Computed values

Task: estimate the HISS result for a C dangling bond (backed by three Si, a C adatom over a second-layer C) near the interface of SiO2 on the polar faces of 4H-SiC (model 2) (0.4 Å into the amorphous SiO2 from interface 1, the Si face, (0001), of 4H-SiC against SiO2) (remark: one site in one model; one charge is only metastable; the same calculation in HSE06 missed its lab check).
Answer: 0/-1 CTL referenced to the 4H-SiC VBM 3.91 eV